Computed values

HSE run on CsTlAg2I4 [I222] finished: theoretical E_gap = 3.17 eV
HSE run on (NH4)2NbOF5 [C2/c] finished: theoretical E_gap = 6.36 eV